{"compound": "a free-standing (101) film of 8 cation layers cut from polar orthorhombic (Pca21) Hf0.5Zr0.5O2", "system": "polar axis c, Hf and Zr in alternate planes, with 5 H2O taken up on each face per 37 Å² cell", "method": "r2SCAN on r2SCAN+rVV10 geometries", "remark": "not checked against measurements; includes the effect of the field from its faces' net charge", "surface excess energy per unit area relative to the parent crystal and gaseous H2O at 0 K, averaged over both sides [J/m²]": -0.643, "formation energy relative to monoclinic P21/c bulk and gas-phase H2O at 0 K [meV per cation]": -129.9}
{"compound": "amorphous hydrogenated silicon nitride (SiN:H) with 20 atomic percent hydrogen (simulation cell Si44N62H26)", "system": "reaction Si-H + HBr → Si-Br + H2 of one molecule with one Si-H bond, lowest found in a search over such bonds", "method": "r2SCAN+rVV10", "remark": "this method missed its lab check on reaction energies; the glass is a bond-switching model", "overall reaction energy from the separated molecule and glass to the reacted glass and gaseous by-product (negative if exothermic) [eV]": -1.20}
{"compound": "two Sc atoms substituting for Al, paired, at the 180° domain wall on (21-30) in wurtzite AlN", "system": "an IDB* with a kink every 2½ cells, whose step moves those kinks, charge 0, defect at (0.333, 0.667, 0) and (-0.333, 0.333, 0.5) of the non-polar parent's cell, one defect per 82 Å² of wall", "method": "r2SCAN+rVV10", "smallest Sc bond length, most stable domain-wall configuration [angstrom]": 2.01, "QTAIM (Bader) net charge of Sc at its lowest-energy position at the domain wall [e]": 1.88, "shortest scandium bond in the energetically preferred domain [angstrom]": 2.03, "Bader atomic charge of Sc in the domain where it is most stable [e]": 1.88}
{"compound": "loss of one Cl atom from adsorbed RhCl3 to the Rh(211) surface, leaving RhCl2* and Cl*", "method": "harmonic transition-state theory on r2SCAN+rVV10//rev-vdW-DF2", "remark": "the same calculation in rev-vdW-DF2 missed its lab check on barriers; it probably has a faster way to split; the slab's lower magnetic state isn't used", "log₁₀ of the forward rate constant kf (s⁻¹) at 200 °C": 12.2, "log₁₀ of the forward rate constant kf (s⁻¹) at 300 °C": 12.3, "log₁₀ of the forward rate constant kf (s⁻¹) at 400 °C": 12.3, "lg(k_rev/s⁻¹) at 300 °C, site-normalised, unit coverages": 8.1, "log10 of the reaction probability per gas-surface collision at 300 °C": 0.0}
{"compound": "Si", "system": "nitrogen on a lattice site paired with tin on a lattice site (N_Si–Sn_Si), charge 0, spin 1/2, about C3v symmetry, nucleus: Si with 4 Si at 2.35 to 2.36 Å, 6.0 Å from the atom with the most spin, mean of 3 alike", "method": "PBEsol on HSE06 geometries", "net spin within the atom's Voronoi cell [electrons]": 0.015}
{"compound": "layered hexagonal (held flat) GaN with Sc on 41.7% of the cation sites", "system": "clamped to the wurtzite phase's (0001) plane at +3% biaxial strain, one quasi-random Ga28Sc20N48 cell", "method": "r2SCAN+rVV10", "cell volume normalised by the number of cation sites [Å^3]": 23.46, "c/a axial ratio": 1.339, "σin-plane, mean (+ tensile, − compressive) [GPa]": -6.0}
{"compound": "reaction of HF with GeH2(OH)–SiH3 (model compound for SiGe) that cleaves the Ge–Si linkage in aqueous solution", "system": "3 further explicit waters, etchant at 1 mol/L, direct path with no adduct", "method": "ωB97M-V/SMD//B3LYP-D4", "remark": "this method missed its lab check; ωB97M-V's barriers for Ge and SiGe are far above those from measured etch rates", "overall free-energy barrier ΔG‡ (25 °C, largest climb from the reactants or any earlier minimum) [kJ mol⁻¹]": 150.3, "lg(k/s⁻¹) per bond from Eyring theory at 25 °C and c(etchant) = 1 mol/L": -13.5, "log_10 of the per-bond second-order Eyring rate constant (M⁻¹ s⁻¹) at 25 °C in the dilute limit": -13.5}
{"compound": "In2O3 (space group Ia-3) with 4.17% of the O atoms replaced by Cl (1.9×10²¹ cm⁻³)", "system": "periodic array of neutral dopants, at the undoped r2SCAN lattice, no spin-orbit coupling", "method": "HSE06 on r2SCAN geometries", "remark": "not checked against measurements", "free-electron count per dopant": 1, "calculated energy gap of the pure host crystal [eV]": 2.587}
{"compound": "c-In2O3", "system": "germanium replacing indium (Ge_In), S6-symmetric In site, charge +1, no free-carrier scattering", "method": "r2SCAN + T-matrix and Boltzmann transport", "remark": "this method missed its lab check on dopants that give free carriers; the defect's scattering is probably a little low", "defect concentration at which κ_latt(300 K) is 10% below its defect-free value [per cm³]": 2.4e+20}
{"compound": "NH2 bound to hydroxylated monoclinic ZrO2(-111), areal density of bridging OH 4.5/nm²", "system": "coverage 0.75 per nm², intact", "method": "HSE06-D3//r2SCAN+rVV10", "remark": "not checked against measurements", "energy of adsorption, negative when adsorption is favorable [eV]": -1.00}
{"compound": "C", "space_group": "Fd-3m", "system": "recoiling C atom, bonded to 4 C, 184-atom cell at 0 K, kicked along [0.69 1 -0.38], 54° from pointing at a bonded neighbour, on a line that passes 0.8 Å from the C atom 4.3 Å ahead", "method": "r2SCAN molecular dynamics", "maximum excursion d_max of the primary knock-on atom (PKA) following a recoil of 11.9 eV [angstrom]": 0.98, "maximum excursion d_max of the primary knock-on atom (PKA) following a recoil of 17.2 eV [angstrom]": 1.29, "maximum excursion d_max of the primary knock-on atom (PKA) following a recoil of 20.6 eV [angstrom]": 1.50, "maximum excursion d_max of the primary knock-on atom (PKA) following a recoil of 24.8 eV [angstrom]": 1.77, "maximum excursion d_max of the primary knock-on atom (PKA) following a recoil of 29.7 eV [angstrom]": 2.16, "maximum excursion d_max of the primary knock-on atom (PKA) following a recoil of 35.7 eV [angstrom]": 2.85}
{"compound": "a-SiO2 (4.1 OH/nm²)", "system": "band of the rock of CH3 bonded to N (mixed with the umbrella of CH3 bonded to Si; the highest in wavenumber of 4 such; one mode per cell) at the reacting site before the step O-H* + O-SiMe2(NMe2)* → (O)2SiMe2* + HNMe2 (earlier: SiMe2(NMe2)2 binds at O-H and loses NMe2 as HNMe2), 1.5 nm² cell", "method": "rev-vdW-DF2", "remark": "such values missed their lab check in r2SCAN+rVV10; one small patch, and a learned potential made the glass", "vibrational frequency in the harmonic approximation [cm^-1]": 1249}
{"compound": "CH3C(CH2)NH2 adsorbed on Si-terminated CoSi2(111)", "method": "r2SCAN+rVV10//rev-vdW-DF2", "remark": "the same calculation in rev-vdW-DF2 missed its lab check on binding energies", "harmonic free energy of adsorption at 10 Pa and 200 °C [eV]": -0.11, "harmonic free energy of adsorption at 10 Pa and 300 °C [eV]": 0.15, "harmonic free energy of adsorption at 10 Pa and 400 °C [eV]": 0.41}
{"compound": "H-terminated 4H-SiC(0001) (one H per surface Si atom)", "system": "reaction Mo(CO)6 → Mo(CO)5* + CO, 0.98 nm² cell, gas at 10 Pa", "method": "transition-state theory on ωB97M-V//r2SCAN+rVV10", "remark": "not checked against measurements; on the hexagonally stacked one of this polytype's two terraces", "Arrhenius activation energy for desorption of the gaseous product at 250 °C [eV]": 0.08, "log10 of the first-order rate constant for desorption of the gaseous product in s⁻¹ at 250 °C": 12.8}
{"compound": "As on the Si site at the (114)[1-10] symmetric tilt grain boundary in C11b WSi2", "system": "one solute atom per 0.82 nm²", "method": "r²SCAN", "remark": "not checked against measurements", "free-surface minus interface segregation energy per solute atom (Rice-Wang, negative = embrittling), with the most stable site on either fracture surface [eV]": -1.38, "W_sep(segregated) − W_sep(clean), solute at the lowest-energy site on either fracture surface [J/m²]": -0.27, "free-surface segregation energy ΔE_seg^FS in WSi2, relative to the solute on a substitutional bulk site, for the most stable site on either fracture surface (negative = segregation favored) [eV]": -2.07}
{"compound": "wurtzite-type Al0.75Sc0.25N with lanthanum substituted on 16.7% of the cation sites", "system": "(0001) film at -3% biaxial strain, one quasi-random Al28Sc12La8N48 cell, uniform polarization reversal through the layered hexagonal structure", "method": "r2SCAN+rVV10", "V/N_cation at the transition state [Å^3]": 25.86, "c/a (TS)": 1.719, "calculated E_gap (at the transition state) [eV]": 1.99}
{"compound": "InGaZnO4", "space_group": "P2/m", "system": "chromium replacing gallium (Cr_Ga), Ga and Zn ordered in rows, charge 0, spin 3/2, about Cs symmetry, nucleus: Ga with 5 O at 1.90 to 2.14 Å, 3.06 Å from the atom with the most spin", "method": "HSE06", "remark": "the isotropic part lacks core polarization", "smallest-magnitude principal value of the ⁶⁹Ga hyperfine tensor [MHz]": 26.4, "intermediate-magnitude principal value of the ⁶⁹Ga hyperfine tensor [MHz]": 26.5, "⁶⁹Ga A-tensor eigenvalue of largest magnitude [MHz]": 29.9}
{"compound": "gaseous Al(SH)", "system": "name: (sulfanyl)aluminium", "method": "ωB97M-V//ωB97X-D3(BJ)", "ground-state spin multiplicity (2S + 1)": 1}
{"compound": "the gas-phase dissociative electron attachment e⁻ + HfCl3I → HfCl3 + I⁻", "method": "CCSD(T)//ωB97X-D3(BJ)", "remark": "not checked against measurements", "0 K thermochemical threshold energy [eV]": 0.71}
{"compound": "Ru(C2H5)* + O* → Ru(C2H4)* + OH* on Ru(10-15)", "method": "rev-vdW-DF2", "carbon-hydrogen distance in the activated complex (bond being broken) [angstrom]": 1.42, "d(H–O) at the transition state for the incipient bond [angstrom]": 1.29, "magnitude of the TS imaginary frequency with the slab atoms held fixed [cm^-1]": 1490, "q_ads(TS), net Bader charge [e]": -0.62, "ZPE(TS) − ZPE(reactant state) [eV]": -0.10}
{"compound": "the gas-phase dissociative ionization e⁻ + SnOBr2 → SnOBr + Br⁺ + 2 e⁻", "method": "B2GP-PLYP-D3(BJ)//ωB97X-D3(BJ)", "remark": "not checked against measurements", "0 K thermochemical threshold energy [eV]": 14.14}
{"compound": "bare Cu(111) surface", "system": "reaction C6H4N3* + H2 → benzotriazole + H* at a full inhibitor layer of benzotriazole (bound by benzotriazole → C6H4N3* + ½ H2; 4.7 per nm²), 1.48 nm² cell", "method": "rev-vdW-DF2//r2SCAN+rVV10", "remark": "r2SCAN+rVV10 missed its lab check on layers' densities and losses", "ΔE‡ relative to the separated reactants [eV]": 0.55, "greatest barrier out of a local minimum on the reaction path [eV]": 0.33, "reaction energy from the separated reactants to the adsorbed products [eV]": -0.37}
{"compound": "gas-phase reaction PdCp(allyl) + HF → PdCpF + propene", "method": "ωB97M-V//PBE0-D3(BJ)", "remark": "not checked against measurements; the saddle lies below the separated products; the products need a change of spin; the barrier from the reactants' complex may be much higher", "one-step enthalpic barrier at 298 K, measured from the isolated reactants [kJ mol⁻¹]": 82.9, "one-step Gibbs free energy barrier at 298 K and 1 bar relative to the separated reactants [kJ mol⁻¹]": 123, "one-step Gibbs free energy barrier at 500 K and 1 bar relative to the separated reactants [kJ mol⁻¹]": 152, "one-step Gibbs free energy barrier at 700 K and 1 bar relative to the separated reactants [kJ mol⁻¹]": 180}
{"compound": "antiparallel bilayer of boron phosphide on MoS2 midway between AbA Ba and AbA Cb stacking", "system": "sites lettered from the bottom, anions in capitals, strained to a common lattice", "method": "r2SCAN+rVV10", "remark": "not checked against measurements", "energy relative to AbA Ba stacking [meV per unit cell]": -5.05, "d_int (distance between the layers' facing atomic planes) [angstrom]": 3.498, "electrostatic potential offset between vacuum plateaus (top minus bottom) [mV]": 172.0}
{"compound": "CHOH* -> COH* + H* on γ-TiAl(110) with Al termination", "method": "RPBE//rev-vdW-DF2", "remark": "not checked against measurements", "surface reaction energy ΔE, each adsorbate in its own cell [eV]": -0.51}
{"compound": "the gas-phase ion-pair formation e⁻ + MgCpBr → MgBr⁺ + Cp⁻ + e⁻", "method": "r2SCAN-D4//ωB97X-D3(BJ)", "remark": "not checked against measurements", "0 K thermochemical threshold energy [eV]": 9.44}
{"compound": "cyclo[CH2CH2CH2CH2CH]* on Co/Si-terminated CoSi(100)", "method": "rev-vdW-DF2", "d_min(C–Si), adsorbate C to surface Si [angstrom]": 1.95, "d_min(H–Co), adsorbate H to surface Co [angstrom]": 1.84, "length of the longest C-C bond within the adsorbed species [angstrom]": 1.55}
{"compound": "H⁻ formation from gaseous SnH2(NH3) by electron-induced ion-pair dissociation, leaving SnH(NH3)⁺", "method": "r2SCAN-D4//ωB97X-D3(BJ)", "remark": "not checked against measurements", "0 K thermochemical threshold energy [eV]": 8.24}
{"compound": "TiN(111), with a full layer of F in the places of the next N versus amorphous SiO2 with 4.1 OH per nm²", "system": "initial uptake of tricarbonyl(trimethylenemethane)ruthenium with no inhibitor, precursor at 10 Pa", "method": "transition-state theory on r2SCAN+rVV10 (no better than guessing on published processes)", "remark": "this method missed its lab check on sticking probabilities; first steps on ideal surfaces, not a film's selectivity; one patch of a glass that a learned potential made; the reference surface relaxed to a lower form; the slab has a lower form; this approach missed its lab check on selectivity; uptake on F-covered TiN may be too high", "log10 of the uptake rate on F-covered TiN over that on SiO2 (150 °C)": -14.0}
{"compound": "N3≡Ga• dangling bond near the SiO2/GaN polar-face interfaces", "system": "0.7 Å into the GaN from interface 1, the Ga face, (0001), of GaN against SiO2, total charge 0, reaction: among the atoms of Ga• + HF, a step that breaks N-Ga, Ga-F and O-H and forms Ga-H, Ga-F and Ga-O", "method": "RPBE + transition-state theory with a kT/h prefactor", "remark": "one path at one site in one model; a more direct path may be much lower; more than one step, with one saddle converged; not checked against measurements", "log10 of the zero-point-energy-corrected forward reaction frequency in Hz (s⁻¹) at 125 °C": -9.0, "log10 of the zero-point-energy-corrected forward reaction frequency in Hz (s⁻¹) at 400 °C": 0.2, "log10 of the ZPE-corrected reverse rate constant in s⁻¹ at 125 °C": 7.7, "log10 of the ZPE-corrected reverse rate constant in s⁻¹ at 400 °C": 10.1}
{"compound": "gas-phase reaction SiH3(NsBu2) + H2O → SiH3(OH) + HNsBu2", "method": "ωB97M(2)//PBE0-D3(BJ)", "remark": "not checked against measurements; the barrier from the reactants' complex may be much higher", "one-step enthalpic barrier at 298 K, measured from the isolated reactants [kJ mol⁻¹]": 70.8}
{"compound": "argutite (GeO2)", "system": "arsenic replacing germanium paired with nitrogen replacing oxygen (As_Ge–N_O), charge 0", "method": "r²SCAN", "remark": "such values missed their lab check", "O 1s XPS binding energy shift from the pristine host (initial-state approximation, one atom 2.0 Å away from the defect center) [eV]": 0.16, "O 1s core-electron binding energy shift ΔCEBE referenced to defect-free bulk (initial-state model, mean of 2 atoms at a distance of 2.1 Å from the defect centre) [eV]": 0.26, "Ge 2p XPS binding energy shift from the pristine host (initial-state approximation, one atom 2.2 Å away from the defect center) [eV]": -0.31, "O 1s XPS binding energy shift from the pristine host (initial-state approximation, one atom 2.2 Å away from the defect center) [eV]": 0.42, "Ge 2p XPS binding energy shift from the pristine host (initial-state approximation, one atom 2.5 Å away from the defect center) [eV]": -0.35, "O 1s XPS binding energy shift from the pristine host (initial-state approximation, one atom 2.8 Å away from the defect center) [eV]": 0.45}